{"formula": "BaSm2PtO5", "sg": "P4/mbm", "case": "temperature: 300", "xc": "Boltzmann equation in r2SCAN", "mean lattice thermal conductivity in r2SCAN at 300 K [W/(m K)]": 3.16, "lattice thermal conductivity in its worst direction at 300 K by the Boltzmann equation in r2SCAN [W/(m K)]": 2.90, "ratio of the best direction's lattice thermal conductivity to the worst's at 300 K by the Boltzmann equation in r2SCAN": 1.27, "mean width of the phonons, as a share of their frequency, in r2SCAN at 300 K [%]": 2.9, "share of the lattice thermal conductivity that is tunnelling between modes at 300 K by the Boltzmann equation in r2SCAN [%]": 14.00}
{"formula": "Cs2ZrBi2", "sg": "Ibam", "case": "temperature: 300", "xc": "Boltzmann equation in r2SCAN", "mean lattice thermal conductivity in r2SCAN at 300 K [W/(m K)]": 0.53, "lattice thermal conductivity in its worst direction at 300 K by the Boltzmann equation in r2SCAN [W/(m K)]": 0.23, "ratio of the best direction's lattice thermal conductivity to the worst's at 300 K by the Boltzmann equation in r2SCAN": 4.53, "mean width of the phonons, as a share of their frequency, at 300 K by the Boltzmann equation in r2SCAN [%]": 3.96, "share of the lattice thermal conductivity that is tunnelling between modes at 300 K by the Boltzmann equation in r2SCAN [%]": 10.33}
{"formula": "ThZnN2", "sg": "P63/mmc, hexagonal", "case": "temperature: 300", "xc": "Boltzmann equation in r2SCAN", "mean lattice thermal conductivity in r2SCAN at 300 K [W/(m K)]": 19.9, "lattice thermal conductivity in its worst direction at 300 K by the Boltzmann equation in r2SCAN [W/(m K)]": 19.39, "ratio of the best direction's lattice thermal conductivity to the worst's at 300 K by the Boltzmann equation in r2SCAN": 1.08, "mean width of the phonons, as a share of their frequency, at 300 K by the Boltzmann equation in r2SCAN [%]": 1.65, "share of the lattice thermal conductivity that is tunnelling between modes at 300 K by the Boltzmann equation in r2SCAN [%]": 0.53}
{"formula": "WNa4O5", "sg": "P21/c, monoclinic", "case": "temperature: 300", "xc": "Boltzmann equation in r2SCAN", "mean lattice thermal conductivity in r2SCAN at 300 K [W/(m K)]": 2.65, "lattice thermal conductivity in its worst direction at 300 K by the Boltzmann equation in r2SCAN [W/(m K)]": 2.28, "ratio of the best direction's lattice thermal conductivity to the worst's at 300 K by the Boltzmann equation in r2SCAN": 1.31, "mean width of the phonons, as a share of their frequency, in r2SCAN at 300 K [%]": 3.4, "share of the lattice thermal conductivity that is tunnelling between modes at 300 K by the Boltzmann equation in r2SCAN [%]": 17.63}
{"formula": "Cs2CuVTe4", "sg": "Pca21", "case": "temperature: 300", "xc": "Boltzmann equation in r2SCAN", "mean lattice thermal conductivity in r2SCAN at 300 K [W/(m K)]": 0.19, "lattice thermal conductivity in its worst direction at 300 K by the Boltzmann equation in r2SCAN [W/(m K)]": 0.18, "ratio of the best direction's lattice thermal conductivity to the worst's at 300 K by the Boltzmann equation in r2SCAN": 1.21, "mean width of the phonons, as a share of their frequency, at 300 K by the Boltzmann equation in r2SCAN [%]": 5.49, "share of the lattice thermal conductivity that is tunnelling between modes at 300 K by the Boltzmann equation in r2SCAN [%]": 45.02}
{"formula": "TiGeO4", "sg": "Cmmm, orthorhombic", "case": "temperature: 300", "xc": "Boltzmann equation in r2SCAN", "mean lattice thermal conductivity in r2SCAN at 300 K [W/(m K)]": 19.5, "lattice thermal conductivity in its worst direction at 300 K by the Boltzmann equation in r2SCAN [W/(m K)]": 13.74, "ratio of the best direction's lattice thermal conductivity to the worst's at 300 K by the Boltzmann equation in r2SCAN": 2.07, "mean width of the phonons, as a share of their frequency, at 300 K by the Boltzmann equation in r2SCAN [%]": 2.33, "share of the lattice thermal conductivity that is tunnelling between modes at 300 K by the Boltzmann equation in r2SCAN [%]": 2.43}
{"formula": "BeZn3Se4", "sg": "R3m, rhombohedral", "case": "temperature: 300", "xc": "Boltzmann equation in r2SCAN", "mean lattice thermal conductivity in r2SCAN at 300 K [W/(m K)]": 15.4, "lattice thermal conductivity in its worst direction at 300 K by the Boltzmann equation in r2SCAN [W/(m K)]": 14.03, "ratio of the best direction's lattice thermal conductivity to the worst's at 300 K by the Boltzmann equation in r2SCAN": 1.15, "mean width of the phonons, as a share of their frequency, at 300 K by the Boltzmann equation in r2SCAN [%]": 1.18, "share of the lattice thermal conductivity that is tunnelling between modes at 300 K by the Boltzmann equation in r2SCAN [%]": 1.38}
{"formula": "KNbO2", "sg": "P63/mmc", "case": "temperature: 300", "xc": "Boltzmann equation in r2SCAN", "mean lattice thermal conductivity in r2SCAN at 300 K [W/(m K)]": 27.2, "lattice thermal conductivity in its worst direction at 300 K by the Boltzmann equation in r2SCAN [W/(m K)]": 9.93, "ratio of the best direction's lattice thermal conductivity to the worst's at 300 K by the Boltzmann equation in r2SCAN": 3.61, "mean width of the phonons, as a share of their frequency, at 300 K by the Boltzmann equation in r2SCAN [%]": 0.70, "share of the lattice thermal conductivity that is tunnelling between modes at 300 K by the Boltzmann equation in r2SCAN [%]": 0.00}
{"formula": "Ni3MgO6", "sg": "Cmmm, orthorhombic", "case": "temperature: 300", "xc": "Boltzmann equation in r2SCAN", "mean lattice thermal conductivity in r2SCAN at 300 K [W/(m K)]": 33.9, "lattice thermal conductivity in its worst direction at 300 K by the Boltzmann equation in r2SCAN [W/(m K)]": 25.86, "ratio of the best direction's lattice thermal conductivity to the worst's at 300 K by the Boltzmann equation in r2SCAN": 1.58, "mean width of the phonons, as a share of their frequency, at 300 K by the Boltzmann equation in r2SCAN [%]": 0.85, "share of the lattice thermal conductivity that is tunnelling between modes at 300 K by the Boltzmann equation in r2SCAN [%]": 1.04}
{"formula": "ZnMg2F6", "sg": "Cmmm, orthorhombic", "case": "temperature: 300", "xc": "Boltzmann equation in r2SCAN", "mean lattice thermal conductivity in r2SCAN at 300 K [W/(m K)]": 9.4, "lattice thermal conductivity in its worst direction at 300 K by the Boltzmann equation in r2SCAN [W/(m K)]": 6.09, "ratio of the best direction's lattice thermal conductivity to the worst's at 300 K by the Boltzmann equation in r2SCAN": 2.22, "mean width of the phonons, as a share of their frequency, at 300 K by the Boltzmann equation in r2SCAN [%]": 1.90, "share of the lattice thermal conductivity that is tunnelling between modes at 300 K by the Boltzmann equation in r2SCAN [%]": 8.00}
{"formula": "Be3Se2S", "sg": "Cmc21, orthorhombic", "case": "temperature: 300", "xc": "Boltzmann equation in r2SCAN", "mean lattice thermal conductivity in r2SCAN at 300 K [W/(m K)]": 44.3, "lattice thermal conductivity in its worst direction at 300 K by the Boltzmann equation in r2SCAN [W/(m K)]": 42.31, "ratio of the best direction's lattice thermal conductivity to the worst's at 300 K by the Boltzmann equation in r2SCAN": 1.10, "mean width of the phonons, as a share of their frequency, at 300 K by the Boltzmann equation in r2SCAN [%]": 0.30, "share of the lattice thermal conductivity that is tunnelling between modes at 300 K by the Boltzmann equation in r2SCAN [%]": 0.20}
{"formula": "chalcopyrite BeSiP2", "case": "temperature: 300", "xc": "Boltzmann equation in r2SCAN", "mean lattice thermal conductivity in r2SCAN at 300 K [W/(m K)]": 127.0, "lattice thermal conductivity in its worst direction at 300 K by the Boltzmann equation in r2SCAN [W/(m K)]": 123.91, "ratio of the best direction's lattice thermal conductivity to the worst's at 300 K by the Boltzmann equation in r2SCAN": 1.06, "mean width of the phonons, as a share of their frequency, at 300 K by the Boltzmann equation in r2SCAN [%]": 0.24, "share of the lattice thermal conductivity that is tunnelling between modes at 300 K by the Boltzmann equation in r2SCAN [%]": 0.39}
{"formula": "zinc-blende GaN", "case": "temperature: 300", "xc": "Boltzmann equation in r2SCAN", "mean lattice thermal conductivity in r2SCAN at 300 K [W/(m K)]": 224.1, "lattice thermal conductivity in its worst direction at 300 K by the Boltzmann equation in r2SCAN [W/(m K)]": 224.11, "ratio of the best direction's lattice thermal conductivity to the worst's at 300 K by the Boltzmann equation in r2SCAN": 1.00, "mean width of the phonons, as a share of their frequency, at 300 K by the Boltzmann equation in r2SCAN [%]": 0.16, "share of the lattice thermal conductivity that is tunnelling between modes at 300 K by the Boltzmann equation in r2SCAN [%]": 0.55, "lab value": "GaN (wurtzite, P63mc): thermal conductivity 2.3 W/(cm K) (298 K)"}
{"formula": "Bi2YCs3", "sg": "Ibam, orthorhombic", "case": "temperature: 300", "xc": "Boltzmann equation in r2SCAN", "mean lattice thermal conductivity in r2SCAN at 300 K [W/(m K)]": 0.41, "lattice thermal conductivity in its worst direction at 300 K by the Boltzmann equation in r2SCAN [W/(m K)]": 0.29, "ratio of the best direction's lattice thermal conductivity to the worst's at 300 K by the Boltzmann equation in r2SCAN": 2.09, "mean width of the phonons, as a share of their frequency, at 300 K by the Boltzmann equation in r2SCAN [%]": 3.78, "share of the lattice thermal conductivity that is tunnelling between modes at 300 K by the Boltzmann equation in r2SCAN [%]": 15.90}
{"formula": "PaAcO4", "sg": "R-3m, rhombohedral", "case": "temperature: 300", "xc": "Boltzmann equation in r2SCAN", "mean lattice thermal conductivity in r2SCAN at 300 K [W/(m K)]": 7.2, "lattice thermal conductivity in its worst direction at 300 K by the Boltzmann equation in r2SCAN [W/(m K)]": 6.21, "ratio of the best direction's lattice thermal conductivity to the worst's at 300 K by the Boltzmann equation in r2SCAN": 1.47, "mean width of the phonons, as a share of their frequency, at 300 K by the Boltzmann equation in r2SCAN [%]": 2.56, "share of the lattice thermal conductivity that is tunnelling between modes at 300 K by the Boltzmann equation in r2SCAN [%]": 3.67}
{"formula": "AlLu5TeO12", "sg": "C2, monoclinic", "case": "temperature: 300", "xc": "Boltzmann equation in r2SCAN", "mean lattice thermal conductivity in r2SCAN at 300 K [W/(m K)]": 9.1, "lattice thermal conductivity in its worst direction at 300 K by the Boltzmann equation in r2SCAN [W/(m K)]": 8.24, "ratio of the best direction's lattice thermal conductivity to the worst's at 300 K by the Boltzmann equation in r2SCAN": 1.24, "mean width of the phonons, as a share of their frequency, at 300 K by the Boltzmann equation in r2SCAN [%]": 1.31, "share of the lattice thermal conductivity that is tunnelling between modes at 300 K by the Boltzmann equation in r2SCAN [%]": 3.86}
{"formula": "CuSi2N3", "sg": "Imm2", "case": "temperature: 300", "xc": "Boltzmann equation in r2SCAN", "mean lattice thermal conductivity in r2SCAN at 300 K [W/(m K)]": 23.0, "mean width of the phonons, as a share of their frequency, at 300 K by the Boltzmann equation in r2SCAN [%]": 1.63, "share of the lattice thermal conductivity that is tunnelling between modes at 300 K by the Boltzmann equation in r2SCAN [%]": 0.76}
{"formula": "Pt4PdS5", "sg": "Cccm, orthorhombic", "case": "temperature: 300", "xc": "Boltzmann equation in r2SCAN", "mean lattice thermal conductivity in r2SCAN at 300 K [W/(m K)]": 40.7, "lattice thermal conductivity in its worst direction at 300 K by the Boltzmann equation in r2SCAN [W/(m K)]": 32.07, "ratio of the best direction's lattice thermal conductivity to the worst's at 300 K by the Boltzmann equation in r2SCAN": 1.41, "mean width of the phonons, as a share of their frequency, at 300 K by the Boltzmann equation in r2SCAN [%]": 0.30, "share of the lattice thermal conductivity that is tunnelling between modes at 300 K by the Boltzmann equation in r2SCAN [%]": 1.00}
{"formula": "TlNi2Fe6LaSb24", "sg": "R-3, rhombohedral", "case": "temperature: 300", "xc": "Boltzmann equation in r2SCAN", "mean lattice thermal conductivity in r2SCAN at 300 K [W/(m K)]": 2.41, "lattice thermal conductivity in its worst direction at 300 K by the Boltzmann equation in r2SCAN [W/(m K)]": 2.31, "ratio of the best direction's lattice thermal conductivity to the worst's at 300 K by the Boltzmann equation in r2SCAN": 1.13, "mean width of the phonons, as a share of their frequency, at 300 K by the Boltzmann equation in r2SCAN [%]": 0.81, "share of the lattice thermal conductivity that is tunnelling between modes at 300 K by the Boltzmann equation in r2SCAN [%]": 9.61}
{"formula": "PaLaO4", "sg": "P4/mmm, tetragonal", "case": "temperature: 300", "xc": "Boltzmann equation in r2SCAN", "mean lattice thermal conductivity in r2SCAN at 300 K [W/(m K)]": 4.8, "lattice thermal conductivity in its worst direction at 300 K by the Boltzmann equation in r2SCAN [W/(m K)]": 3.60, "ratio of the best direction's lattice thermal conductivity to the worst's at 300 K by the Boltzmann equation in r2SCAN": 1.49, "mean width of the phonons, as a share of their frequency, at 300 K by the Boltzmann equation in r2SCAN [%]": 5.25, "share of the lattice thermal conductivity that is tunnelling between modes at 300 K by the Boltzmann equation in r2SCAN [%]": 9.64}
{"formula": "Be2GeO4", "sg": "I-4", "case": "temperature: 300", "xc": "Boltzmann equation in r2SCAN", "mean lattice thermal conductivity in r2SCAN at 300 K [W/(m K)]": 56.7, "lattice thermal conductivity in its worst direction at 300 K by the Boltzmann equation in r2SCAN [W/(m K)]": 51.97, "ratio of the best direction's lattice thermal conductivity to the worst's at 300 K by the Boltzmann equation in r2SCAN": 1.14, "mean width of the phonons, as a share of their frequency, at 300 K by the Boltzmann equation in r2SCAN [%]": 0.40, "share of the lattice thermal conductivity that is tunnelling between modes at 300 K by the Boltzmann equation in r2SCAN [%]": 0.00}
{"formula": "SmS2", "sg": "C2/m, monoclinic", "case": "temperature: 300", "xc": "Boltzmann equation in r2SCAN", "mean lattice thermal conductivity in r2SCAN at 300 K [W/(m K)]": 7.3, "lattice thermal conductivity in its worst direction at 300 K by the Boltzmann equation in r2SCAN [W/(m K)]": 6.74, "ratio of the best direction's lattice thermal conductivity to the worst's at 300 K by the Boltzmann equation in r2SCAN": 1.25, "mean width of the phonons, as a share of their frequency, at 300 K by the Boltzmann equation in r2SCAN [%]": 1.12, "share of the lattice thermal conductivity that is tunnelling between modes at 300 K by the Boltzmann equation in r2SCAN [%]": 1.27}
{"formula": "MgYO2F", "sg": "R3m, rhombohedral", "case": "temperature: 300", "xc": "Boltzmann equation in r2SCAN", "mean lattice thermal conductivity in r2SCAN at 300 K [W/(m K)]": 15.2, "lattice thermal conductivity in its worst direction at 300 K by the Boltzmann equation in r2SCAN [W/(m K)]": 13.64, "ratio of the best direction's lattice thermal conductivity to the worst's at 300 K by the Boltzmann equation in r2SCAN": 1.17, "mean width of the phonons, as a share of their frequency, at 300 K by the Boltzmann equation in r2SCAN [%]": 1.70, "share of the lattice thermal conductivity that is tunnelling between modes at 300 K by the Boltzmann equation in r2SCAN [%]": 2.00}
{"formula": "ReAlZnN4", "sg": "I-4, tetragonal", "case": "temperature: 300", "xc": "Boltzmann equation in r2SCAN", "mean lattice thermal conductivity in r2SCAN at 300 K [W/(m K)]": 30.3, "lattice thermal conductivity in its worst direction at 300 K by the Boltzmann equation in r2SCAN [W/(m K)]": 26.50, "ratio of the best direction's lattice thermal conductivity to the worst's at 300 K by the Boltzmann equation in r2SCAN": 1.43, "mean width of the phonons, as a share of their frequency, at 300 K by the Boltzmann equation in r2SCAN [%]": 1.13, "share of the lattice thermal conductivity that is tunnelling between modes at 300 K by the Boltzmann equation in r2SCAN [%]": 0.32}
{"formula": "Cs2Pd3Te4", "sg": "Fmmm", "case": "temperature: 300", "xc": "Boltzmann equation in r2SCAN", "mean lattice thermal conductivity in r2SCAN at 300 K [W/(m K)]": 0.73, "lattice thermal conductivity in its worst direction at 300 K by the Boltzmann equation in r2SCAN [W/(m K)]": 0.23, "ratio of the best direction's lattice thermal conductivity to the worst's at 300 K by the Boltzmann equation in r2SCAN": 4.42, "mean width of the phonons, as a share of their frequency, at 300 K by the Boltzmann equation in r2SCAN [%]": 2.40, "share of the lattice thermal conductivity that is tunnelling between modes at 300 K by the Boltzmann equation in r2SCAN [%]": 7.00}
{"formula": "rutile ZnF2", "case": "temperature: 300", "xc": "Boltzmann equation in r2SCAN", "mean lattice thermal conductivity in r2SCAN at 300 K [W/(m K)]": 7.7, "lattice thermal conductivity in its worst direction at 300 K by the Boltzmann equation in r2SCAN [W/(m K)]": 6.96, "ratio of the best direction's lattice thermal conductivity to the worst's at 300 K by the Boltzmann equation in r2SCAN": 1.32, "mean width of the phonons, as a share of their frequency, at 300 K by the Boltzmann equation in r2SCAN [%]": 3.20, "share of the lattice thermal conductivity that is tunnelling between modes at 300 K by the Boltzmann equation in r2SCAN [%]": 5.00}
{"formula": "GaAlB2O6", "sg": "R-3, rhombohedral", "case": "temperature: 300", "xc": "Boltzmann equation in r2SCAN", "mean lattice thermal conductivity in r2SCAN at 300 K [W/(m K)]": 20.9, "lattice thermal conductivity in its worst direction at 300 K by the Boltzmann equation in r2SCAN [W/(m K)]": 19.52, "ratio of the best direction's lattice thermal conductivity to the worst's at 300 K by the Boltzmann equation in r2SCAN": 1.10, "mean width of the phonons, as a share of their frequency, at 300 K by the Boltzmann equation in r2SCAN [%]": 0.81, "share of the lattice thermal conductivity that is tunnelling between modes at 300 K by the Boltzmann equation in r2SCAN [%]": 1.64}
{"formula": "V2NiCu2O8", "sg": "P21/c, monoclinic", "case": "temperature: 300", "xc": "Boltzmann equation in r2SCAN", "remark": "without scattering by spins", "mean lattice thermal conductivity in r2SCAN at 300 K [W/(m K)]": 6.08, "lattice thermal conductivity in its worst direction at 300 K by the Boltzmann equation in r2SCAN [W/(m K)]": 3.64, "ratio of the best direction's lattice thermal conductivity to the worst's at 300 K by the Boltzmann equation in r2SCAN": 2.01}
{"formula": "Be2PdSe2S", "sg": "P-4m2", "case": "temperature: 300", "xc": "Boltzmann equation in r2SCAN", "mean lattice thermal conductivity in r2SCAN at 300 K [W/(m K)]": 19.9, "lattice thermal conductivity in its worst direction at 300 K by the Boltzmann equation in r2SCAN [W/(m K)]": 5.88, "ratio of the best direction's lattice thermal conductivity to the worst's at 300 K by the Boltzmann equation in r2SCAN": 4.56, "mean width of the phonons, as a share of their frequency, at 300 K by the Boltzmann equation in r2SCAN [%]": 0.42, "share of the lattice thermal conductivity that is tunnelling between modes at 300 K by the Boltzmann equation in r2SCAN [%]": 0.62}
{"formula": "TaNaO2", "sg": "P-6m2, hexagonal", "case": "temperature: 300", "xc": "Boltzmann equation in r2SCAN", "mean lattice thermal conductivity in r2SCAN at 300 K [W/(m K)]": 40.4, "mean width of the phonons, as a share of their frequency, at 300 K by the Boltzmann equation in r2SCAN [%]": 1.00, "share of the lattice thermal conductivity that is tunnelling between modes at 300 K by the Boltzmann equation in r2SCAN [%]": 1.00}
{"formula": "YScO2(O2)", "sg": "Cm", "case": "temperature: 300", "xc": "Boltzmann equation in r2SCAN", "mean lattice thermal conductivity in r2SCAN at 300 K [W/(m K)]": 12.2, "lattice thermal conductivity in its worst direction at 300 K by the Boltzmann equation in r2SCAN [W/(m K)]": 11.20, "ratio of the best direction's lattice thermal conductivity to the worst's at 300 K by the Boltzmann equation in r2SCAN": 1.22, "mean width of the phonons, as a share of their frequency, at 300 K by the Boltzmann equation in r2SCAN [%]": 1.53, "share of the lattice thermal conductivity that is tunnelling between modes at 300 K by the Boltzmann equation in r2SCAN [%]": 1.82}
{"formula": "BeRuYB", "sg": "Pna21, orthorhombic", "case": "temperature: 300", "xc": "Boltzmann equation in r2SCAN", "mean lattice thermal conductivity in r2SCAN at 300 K [W/(m K)]": 19.4, "lattice thermal conductivity in its worst direction at 300 K by the Boltzmann equation in r2SCAN [W/(m K)]": 17.64, "ratio of the best direction's lattice thermal conductivity to the worst's at 300 K by the Boltzmann equation in r2SCAN": 1.16, "mean width of the phonons, as a share of their frequency, at 300 K by the Boltzmann equation in r2SCAN [%]": 0.54, "share of the lattice thermal conductivity that is tunnelling between modes at 300 K by the Boltzmann equation in r2SCAN [%]": 0.66}